{"formula": "tetragonal strontium titanate", "sg": "I4/mcm", "case": "sodium at the strontium position, charge -1, atom: Sr with 12 O at 2.65 to 2.88 Å, 3.9 Å from the defect", "xc": "PBEsol ΔSCF on r²SCAN geometries", "remark": "such values missed their lab check, which had only other elements", "binding-energy shift of the Sr 3d photoemission peak from its position in the defect-free material [eV]": 0.05}